1. trigonal SnGe₂SSe₂ in P3m1, neutral Se-on-S antisite defect, 24 atoms per supercell, pure elements as reference: LDA formation energy 0.26 eV
2. CsRb3H4 in Pm-3m, neutral Rb vacancy, 32-atom cell, from the pure elements: GGA-PBE (remark: doubtful: it includes the strain energy of another functional's geometry) formation energy 2.81 eV
3. orthorhombic InGaAlAs₃ in Imm2, neutral Ga monovacancy, 30 atoms per supercell, pure elements as reference: PBE+D3 (remark: doubtful: it includes the strain energy of another functional's geometry) formation energy 3.19 eV
4. tetragonal HfSiS in P4/nmm, neutral Si monovacancy, in-plane strain: -1% biaxial, plane: (001), cell size: 24 atoms, μ_i = μ_i(pure element): GGA-PBEsol formation energy 2.20 eV
5. orthorhombic WFeCo₂Sb₂ in Pmma, neutral Co monovacancy (next to 2 Fe, 5 Sb and 4 W), 24 atoms per supercell, pure elements as reference: PET-OMat-S (machine-learned potential) formation energy -0.08 eV
6. monoclinic MgSiO₃ (magnesium metasilicate) in C2/m, neutral Mg monovacancy, 30 atoms per supercell, pure elements as reference: PBE+D3(BJ) (remark: doubtful: it includes the strain energy of another functional's geometry) formation energy 7.75 eV
7. rhombohedral Mg₂AlNbO₆ in R3, neutral Al monovacancy, 40 atoms per supercell, pure elements as reference: r²SCAN (remark: doubtful: it includes the strain energy of another functional's geometry) formation energy 12.17 eV
8. monoclinic GeSiN₂O in Cm, neutral Ge monovacancy, 30 atoms per supercell, pure elements as reference: revPBE+D3(BJ) (remark: doubtful: it includes the strain energy of another functional's geometry) formation energy 9.25 eV
9. 4H-ZnS in P63mc, neutral Zn vacancy (site 1 of 2), 32-atom cell, Zn-rich: GGA-PBE formation energy 4.02 eV
10. A15 Zr3Sn in Pm-3n, neutral Zr-on-Sn antisite, 32-atom cell, Zr-rich: GGA-PBE (remark: doubtful: it includes the strain energy of another functional's geometry) formation energy -0.18 eV
11. orthorhombic BaAg₂TiS₄ in I222, neutral Ba monovacancy, 32 atoms per supercell, pure elements as reference: r2SCAN+D3(BJ) (remark: doubtful: it includes the strain energy of another functional's geometry) formation energy 6.83 eV
12. monoclinic ordered Zr₀.₅Ti₀.₅S₂ in P2₁/m, neutral S monovacancy (next to 1 Ti and 2 Zr), 24 atoms per supercell, pure elements as reference: SCAN (remark: doubtful: it includes the strain energy of another functional's geometry) formation energy 2.36 eV
13. tetragonal ordered In₀.₅Ga₀.₅N in P4̄m2, neutral Ga-on-In antisite defect, 32 atoms per supercell, pure elements as reference: GGA-PBE formation energy -1.08 eV
14. tetragonal NbAs₂ (niobium diarsenide) in I4/mmm, neutral As-on-Nb antisite defect, supercell of 27 atoms, under niobium-rich conditions: GGA-PBE (remark: doubtful: it includes the strain energy of another functional's geometry) formation energy 4.26 eV
15. rhombohedral ordered Mg₀.₅Zn₀.₅O in R3̄m, neutral Zn monovacancy, +2.4% biaxial strain in the (0001) plane (cubic {111}), 28-atom supercell, referenced to the pure elements: GGA-PBEsol formation energy 4.86 eV
16. cubic strontium titanium oxide, neutral O self-interstitial, 40 atoms per supercell, pure elements as reference: GGA-PBE formation energy 3.82 eV
17. tetragonal ordered W₀.₅Mo₀.₅O₃ in P4mm, neutral W monovacancy, in-plane strain: -1.6% biaxial, plane: (001), cell size: 32 atoms, μ_i = μ_i(pure element): GGA-PBE (remark: doubtful: it includes the strain energy of another functional's geometry) formation energy 16.94 eV
18. trigonal ordered Cd₀.₂₅Zn₀.₇₅Te in P3m1, neutral Zn monovacancy (site 2 of 3), 32 atoms per supercell, pure elements as reference: GGA-PBEsol formation energy 2.15 eV
19. monoclinic CoNi₃Si₈ in C2/m, neutral Ni monovacancy (site 1 of 2), 36 atoms per supercell, pure elements as reference: LDA (remark: doubtful: it includes the strain energy of another functional's geometry) formation energy 2.88 eV
20. hexagonal ordered CsMgBr₁.₅I₁.₅ in P6̄m2, neutral Mg monovacancy, 30 atoms per supercell, pure elements as reference: PBE+D3 formation energy 4.93 eV
21. hexagonal NbWSe₄ in P6̄m2, neutral Se monovacancy (next to 3 Nb), 24 atoms per supercell, pure elements as reference: PBE+D3(BJ) formation energy 2.61 eV
22. Pb4SnSe2Te3 in Cm, neutral He interstitial, 30-atom cell, from the pure elements: PET-OMAD-S (machine-learned potential) formation energy 0.79 eV
23. K2TaNbO6 in Pm, neutral O vacancy (site 1 of 5), 30-atom cell, from the pure elements: GGA-PBEsol formation energy 5.79 eV
24. trigonal TiSnS₃Se in P3m1, neutral Sn self-interstitial, 24 atoms per supercell, pure elements as reference: GGA-PBEsol (remark: doubtful: it includes the strain energy of another functional's geometry) formation energy 0.41 eV